Computed values

## gas-phase reaction SiH2(NHtBu)2 + HF → SiHF(NHtBu)2 + H2
transition-state theory on PBE0-D3(BJ) results
remark: not checked against measurements; the barrier from the reactants' complex may be much higher
log10 of the pseudo-first-order rate coefficient (s⁻¹) at 200 °C under 100 Pa of the co-reactant: -8.6
log10 of the pseudo-first-order rate coefficient (s⁻¹) at 300 °C under 100 Pa of the co-reactant: -6.7
log10 of the pseudo-first-order rate coefficient (s⁻¹) at 400 °C under 100 Pa of the co-reactant: -5.3

## gas-phase reaction WMe6 + NH3 → WMe5(NH2) + CH4
transition-state theory on r2SCAN-D4//PBE0-D3(BJ) results
remark: not checked against measurements; the barrier from the reactants' complex may be much higher
log10 of the pseudo-first-order rate coefficient (s⁻¹) at 200 °C under 100 Pa of the co-reactant: -4.8
log10 of the pseudo-first-order rate coefficient (s⁻¹) at 300 °C under 100 Pa of the co-reactant: -3.6
log10 of the pseudo-first-order rate coefficient (s⁻¹) at 400 °C under 100 Pa of the co-reactant: -2.8

## the gas-phase reaction MoCpMe(CO)3 + H2 → MoCpH(CO)3 + CH4
transition-state theory on PBE0-D3(BJ) results
remark: not checked against measurements; oxidative addition wasn't searched
log10 of the pseudo-first-order rate coefficient (s⁻¹) at 200 °C under 100 Pa of the co-reactant: -15.7
log10 of the pseudo-first-order rate coefficient (s⁻¹) at 300 °C under 100 Pa of the co-reactant: -12.2
log10 of the pseudo-first-order rate coefficient (s⁻¹) at 400 °C under 100 Pa of the co-reactant: -9.6

## gas-phase reaction Fe(acac)3 + NH3 → Fe(NH2)(acac)2 + Hacac, acac: acetylacetonato
transition-state theory on PBE0-D3(BJ) results
remark: not checked against measurements; the saddle lies below the separated products; a ground state's spin is unsure; a lower saddle may have been missed; the barrier from the reactants' complex may be much higher
log10 of the pseudo-first-order rate coefficient (s⁻¹) at 200 °C under 100 Pa of the co-reactant: -5.1
log10 of the pseudo-first-order rate coefficient (s⁻¹) at 300 °C under 100 Pa of the co-reactant: -3.8
log10 of the pseudo-first-order rate coefficient (s⁻¹) at 400 °C under 100 Pa of the co-reactant: -2.9